Simulation summary

Within RPBE//rev-vdW-DF2, the reaction Ru(cod)(CO)3* → Ru(cod)(CO)2* + CO* on Ru(0001) precovered with 7.5 O per nm² (1.59 nm² cell, cod: 1,5-cyclooctadiene) (remark: the barrier may be far too high, as the path may not begin at the reactant's lowest pose) is found to have an energy of the transition state relative to the gas-phase reactant of 0.24 eV.
Within RPBE//rev-vdW-DF2, the elementary step CH3F* → CH3* + F* on the Al/Cu-terminated η2-CuAl(001) surface, with cell axes ordered b < c < a is found to have an activation barrier from the adsorbed reactant of 0.37 eV and an energy of the transition state relative to the gas-phase reactant of 0.40 eV.
the aqueous cleavage of the Si-O bond of SiF3-OZr(OH)3 (a cluster model of a silicate of Zr) by acid hydrolysis with H3O⁺ (3 further explicit waters, etchant at 1 mol/L, associative path) was studied in r2SCAN-D4/SMD//B3LYP-D4 (remark: this method missed its lab check; includes the metal's uptake of water; the metal may hold too few waters; forms with a further bridge, which can be much lower, were left out), where its Gibbs energy of the product complex relative to the separated reactants (25 °C) equals -32.5 kJ/mol.
Within rev-vdW-DF2, Ni(acac)2 adsorbed on Ni/Si-terminated NiSi(111) precovered with 2.6 N(CH3)2 per nm² (1.54 nm² cell, acac: acetylacetonate) (remark: the layer rearranges into a higher form than its reference, and a lower one may exist; an adsorbed state may be short-lived) is found to have a net Bader charge on the adsorbate of -1.71 e, a work function change on adsorption of -0.45 eV and a highest harmonic wavenumber of the adsorbate of 3097 cm-1.
Within r2SCAN+rVV10 on r2SCAN geometries, interstitial Co in amorphous Si4O5N2 (Fermi level at mid-gap) (remark: not checked against measurements; a learned potential made the glass; charge or spin leaves the guest in some cells) is found to have a most stable charge state of 0.00 e.
Within harmonic transition-state theory on RPBE//rev-vdW-DF2, the reaction AlH(CH3)2* → AlH(CH3)* + CH3* on Al/Sc-terminated Al3Sc(111) precovered with 8.6 Br per nm² (1.16 nm² cell) (remark: no saddle, and the path may rise further) is found to have a log10 of the reaction probability per collision from the gas (300 °C, if the layer doesn't block it) of -19.6.
gaseous BH2(NMe2) (name: (dimethylamino)borane) was studied in G0W0@ωB97X-D3(BJ)//ωB97X-D3(BJ) (remark: not checked against measurements), where its binding energy of occupied level 10 (counted from the highest, with levels of like energy grouped) equals 21.5 eV, its binding energy of occupied level 11 (counted from the highest, with levels of like energy grouped) equals 23.4 eV and its binding energy of occupied level 12 (counted from the highest, with levels of like energy grouped) equals 28.5 eV.
Within rev-vdW-DF2, atomic H adsorbed on Si-terminated MnP-type RhSi(011) (axes b < a < c) precovered with 10.1 Si per nm² (1.58 nm² cell) (remark: the surface itself rearranges; the search may have missed a lower arrangement of the layer) is found to have a net Bader charge on the adsorbate of -0.62 e, a work function change on adsorption of -0.03 eV and a highest harmonic wavenumber of the adsorbate of 2083 cm-1.
Within r2SCAN on HSE06 geometries, osmium at the aluminum position in α-aluminum oxide in R-3c (charge +3, spin 1, about C1 symmetry, nucleus: O with 1 Os at 1.83 Å and 3 Al at 1.93 to 2.17 Å, 1.83 Å from the atom with the most spin) (remark: in a test radical the isotropic part was over 25% off the all-electron value) is found to have an isotropic ¹⁷O hyperfine coupling a of -6.44 MHz and an axial ¹⁷O hyperfine coupling b (A∥ = a + 2b) of -8.33 MHz.
Cleavage fracture on (01-12) planes in hexagonal SiC (silicon carbide) in P63mc (4H polytype, a corrugated cut whose sides interlock by 0.10 Å, with C outermost on one side and Si on the other) was studied in DFT-r2SCAN (remark: may depend on the slab's thickness), where its rigid separation energy (rigidly separated, far apart) equals 8.925 J/m².
The recoil ejection of Hf from the surface of bare monoclinic HfO2(-111) (kick 50° from the outward normal at a random open azimuth to the Hf atom, which has 6 Hf-O bonds to the surface and lies 0.91 Å below the highest atom, 1.31 nm² cell at 0 K, one trajectory after a recoil of 37.87 eV, the departing fragment being the kicked atoms with any ligands that hung on them, less any that have broken away) was studied in r2SCAN molecular dynamics, where its rise of the departing fragment (at 12.81 fs) equals 0.52 Å, its rise of the departing fragment (at 25.45 fs) equals 1.00 Å, its rise of the departing fragment (at 39.56 fs) equals 1.50 Å, its rise of the departing fragment (at 55.5 fs) equals 2.01 Å, its rise of the departing fragment (at 73.73 fs) equals 2.53 Å and its rise of the departing fragment (at 91.53 fs) equals 3.02 Å.
Within DFT-r2SCAN, the boron-aluminum pair (B_{Mg}–Al_{Mg}) in cubic MgO (magnesium oxide) in Fm-3m (charge +2, Cs symmetry, local vibrational mode: the 3rd highest of 4, mostly of atoms other than the defect's B and Al) (remark: its lab check passed, but had no case like this) is found to have a harmonic wavenumber of 863 cm-1, a harmonic wavenumber (78-site cell, one k-point) of 861 cm-1 and a harmonic wavenumber (¹⁰B in place of ¹¹B at the defect's B) of 866 cm-1.
Vanadium (V, which isn't a vacancy) on Si's site in β-Si3N4 in P63/m (charge 0, spin 1/2, about Cs symmetry, nucleus: Si with 4 N at 1.71 to 1.74 Å, 3.01 Å from the atom with the most spin) was studied in r2SCAN on HSE06 geometries (remark: the isotropic part lacks core polarization), where its isotropic ²⁹Si hyperfine coupling a equals -29.4 MHz and its axial ²⁹Si hyperfine coupling b (A∥ = a + 2b) equals -1.66 MHz.
Within PBEsol ΔSCF on r2SCAN+rVV10 geometries, an F atom (in ClF, which has no bond to the surface; bonded to Cl) of reacted ClF3 (split into ClF2 (on Ti) and F (on Ti)) on TiN(111), with a full layer of NH in the places of the next N (coverage 1.08 per nm²) (remark: not checked against measurements; an idealized termination; other products may be lower; a charge-transfer final state, so the main line may lie higher) is found to have a core-level F 1s binding-energy shift (relative to F bonded to Cl in gaseous ClF3, a mean over 3 such atoms, after adding the adsorbate-free surface's work function) of -6.70 eV.
Within binary-encounter-Bethe (BEB) theory on G0W0 levels//ωB97X-D3(BJ), gaseous SnH2 (name: tin dihydride) (remark: not checked against measurements) is found to have a total electron-impact ionization cross section at 70 eV of 5.67 Å², a total electron-impact ionization cross section at 100 eV of 5.03 Å², a total electron-impact ionization cross section at 200 eV of 3.50 Å², a total electron-impact ionization cross section at 500 eV of 1.86 Å² and a total electron-impact ionization cross section at 1000 eV of 1.08 Å².
pristine rutile GeO2(110) after adsorption of 0.9 HCl/nm² (1.07 nm² cell) was studied in RPBE//r2SCAN+rVV10 (remark: sensitive to the slab's thickness), where its shift of the vacuum level from the unmodified surface (against the potential deep in the slab) equals -0.09 eV.
The reaction La* + 3 Cl* + Hdmae(g) → La vacancy + LaCl2(dmae)(g) + HCl(g) (dmae = 2-dimethylaminoethoxide) at a top La atom (originally bonded to 8 Cl) on (10-10) facet of LaCl3 (1.96 nm² cell) was studied in HSE06-D3(BJ)//r2SCAN+rVV10 (remark: r2SCAN+rVV10 missed its lab check on which materials etch), where its overall reaction energy per atom removed equals 4.80 eV.
Within DFT-r2SCAN, a Zn atom (bonded to 4 O; 2.48 Å from the defect) at interstitial H (charge +1; as a hydroxyl; nearest metals Zn at 2.5 Å, In at 2.6 Å, In at 2.6 Å, Zn at 2.7 Å and In at 2.8 Å) in amorphous In-Zn-O with In:Zn = 2:1 (remark: such values missed their lab check; a learned potential made the glass) is found to have a quadrupole coupling C_Q of ⁶⁷Zn of 23.3 MHz and a field-gradient asymmetry η of 0.24.
Within DFT-r2SCAN, an In atom (bonded to 5 O and 1 H; to 6 O without the defect; 2.16 Å from the defect) at an O vacancy with one H 2.0 Å away (charge -1; as H on metal; the missing O was bonded to 3 In; the metals nearest to the vacant site are In at 1.7 Å, In at 1.7 Å, In at 2.2 Å, Ga at 3.6 Å and Ga at 3.6 Å) in amorphous indium gallium zinc oxide with an atomic ratio of In:Ga:Zn = 3:1:2 (remark: not checked against measurements; a learned potential made the glass; metals trap two of the electrons, and in HSE06 such forms are almost never as stable as charge +1; without the cell's charged background, about 0.2 eV higher per unit of positive charge; with the core hole its sign may differ) is found to have an initial-state In 1s binding-energy shift (relative to its element's mean in the defect-free film) of 0.54 eV and an initial-state In 1s binding-energy shift (relative to the same atom without the defect) of 0.48 eV.
Mg on Si's site next to interstitial Li in α-quartz SiO2 in P3221 (charge 0, spin 1/2, about C1 symmetry, nucleus: Li with 4 O at 1.87 to 2.07 Å and 1 Mg at 2.60 Å, part of the defect, 4.0 Å from the atom with the most spin) was studied in DFT-HSE06, where its isotropic ⁷Li hyperfine coupling a equals -0.18 MHz, its axial ⁷Li hyperfine coupling b (A∥ = a + 2b) equals 0.41 MHz, its quadrupole coupling eQVzz/h of ⁷Li equals -0.18 MHz and its net spin on the atom (in its Voronoi cell) equals 0.000 electrons.
Within detailed balance with unit sticking on r2SCAN+rVV10//rev-vdW-DF2, SiI3CH3 adsorbed on Si/Ti-terminated C54-TiSi2(131) (axes a < b < c) (remark: the same calculation in rev-vdW-DF2 missed its lab check on binding energies; an adsorbate has partly split; some starts fell apart, so it may be short-lived) is found to have a log10 of the desorption rate constant in s⁻¹ (200 °C) of -10.7, a log10 of the desorption rate constant in s⁻¹ (300 °C) of -6.0 and a log10 of the desorption rate constant in s⁻¹ (400 °C) of -2.7.
Within r2SCAN+rVV10, a C atom (bonded to 3 H and O; one of 3 alike) of intact adsorbed Si(nPr)(OMe)3 on bare Mo(110) (coverage 0.65 per nm²) (remark: at best metastable, as a reacted form is lower) is found to have a bond length C-H of 1.09 Å, a bond length C-O of 1.45 Å and a height above the adsorbate-free surface's top heavy atom of 3.1 Å.
Within a mean-field microkinetic model on RPBE//rev-vdW-DF2 (worse than guessing on published processes), thermal atomic layer deposition of Rh on Rh(100) using [RhCl(PF3)2]2 and NH3 (doses: 10 Pa for 2 s then 100 Pa for 10 s, with 5 s purges) (remark: this model missed its lab check; depends on steps whose barriers are unknown; saturation is unsure, as dense layers rebuild the surface) is found to have a lowest temperature of the ALD window (scanned from 50 to 400 °C) of 250 °C and a highest temperature of the ALD window (scanned from 50 to 400 °C) of 350 °C.
Within LC-ωPBE-D3(BJ)/SMD//B3LYP-D4, the formation of TiF3(OP(O)(OH)2) and Ti(OH)3(NH2) from H3PO4 and Ti(OH)3(NHTiF3) in water (undissociated molecules at 1 mol/L in pure water, no explicit solvent) (remark: checked against only a few measurements) is found to have a Gibbs energy of reaction at 25 °C of -84.4 kJ/mol.
Within BEEF-vdW on rescaled rev-vdW-DF2 geometries, substitutional Sc on one Si site 0.4 Å below the Si-terminated ZrSi2(021) surface (axes c < a < b) (remark: the same calculation in rev-vdW-DF2 missed its lab check on pure metals; run without spin, though it may be magnetic) is found to have a substitution energy (Sc taken from solid Sc, Si returned to solid Si) of 0.43 eV and a segregation energy (from the like site 5.3 Å deep, negative if this site is favored) of -1.07 eV.
A Zn atom (bonded to 3 O; to 4 O without the defect; 2.74 Å from the defect) at an O vacancy holding one H (charge +1; as H on metal; the missing O was bonded to 1 Ga and 3 Zn; nearest metals Ga at 1.8 Å, Zn at 2.0 Å, Zn at 2.5 Å, Zn at 2.7 Å and Ga at 3.2 Å) in amorphous Ga-Zn-O with Ga:Zn = 1:5 was studied in HSE06 on r2SCAN geometries (remark: such values missed their lab check; a learned potential made the glass), where its quadrupole coupling C_Q of ⁶⁷Zn equals 44.6 MHz.
Within DFT-HSE06, an N vacancy with added Cl near the SiO2/GaN(1-100) interface (0.5 Å into the GaN from interface 1) (remark: one site in one model; includes a wider rearrangement of the stack; the carrier is trapped on other atoms nearby; its depth differs with its charge; not checked against measurements) is found to have a binding energy (positive if bound) relative to a free Cl atom (charge 0 before and after) of 2.87 eV.
Within dielectric-dependent r2SCAN hybrid on r2SCAN geometries, 90° Shockley partial dislocation with an C interstitial in cubic C (carbon) in Fd-3m (Burgers vector 1/6⟨112⟩, line along ⟨110⟩, glide plane (111), core structure: glide set, with the double-period reconstruction, one defect per 10.1 Å of line) (remark: the same calculation in r2SCAN missed its lab check in Si) is found to have a binding energy to the dislocation (positive if they attract, charge 0) of 7.43 eV.
The reaction 1/2 O2(g) → O(surface) on O-covered ZrN(100) at a coverage of 2.4 O atoms/nm², starting from the clean surface (0.84 nm² cell) was studied in r2SCAN+rVV10 (remark: not checked against measurements; a rebuilt layer, which a real surface needn't reach), where its mean reaction energy (from zero up to this coverage) equals -3.68 eV and its mean reaction energy (from 1.2 per nm² up to this coverage) equals -3.72 eV.
Within DD-PBE0 on HSE06 geometries, cadmium at the silicon position in zinc blende Si0.5Ge0.5 in F-43m (an ordered alloy, charge -1, spin 1/2, about Cs symmetry, nucleus: Ge with 4 Si at 2.39 to 2.40 Å, 3.79 Å from the atom with the most spin) (remark: sensitive to the k-mesh; the isotropic part lacks core polarization) is found to have an isotropic ⁷³Ge hyperfine coupling a of -5.49 MHz and an axial ⁷³Ge hyperfine coupling b (A∥ = a + 2b) of -1.85 MHz.
polar o-phase HfO2 (Pca2_1) doped with Mg on 3.12% of cation sites, with 1.56% of the O sites vacant for charge compensation and a further 1.56% vacant uncompensated (stress-free, one quasi-random Hf31MgO62 cell, uniform polarization reversal with oxygen crossing the cation planes, through Pbcm) was studied in r2SCAN+rVV10, where its mean travel of the anions relative to the cations equals 0.703 Å and its effective charge of an anion over its travel equals -2.02 e.
the aqueous cleavage of the Ge-O bond of Ge(OH)3-OSiH3 (a cluster model of SiGe's oxide) by OH⁻ (6 further explicit waters, etchant at 1 mol/L, an alternative to the lowest path found, associative path) was studied in PBE0-D3(BJ)/SMD//B3LYP-D4 (remark: this method missed its lab check), where its Gibbs energy barrier at 25 °C (largest rise from the reactants or any minimum reached first) equals 34.8 kJ/mol.